Computed values

With r²SCAN, we obtain for the (010) surface of Mg2GaVN4 (Pmn21) (ending in Mg2N2 over GaVN, from the bulk band edges) a CBM depth below vacuum of 2.2 eV. With r²SCAN, we obtain for the (111) surface of Ba2InTaO6 (Fm-3m) (ending in half a plane of In over BaO3, from the bulk band edges) a CBM depth below vacuum of -0.4 eV.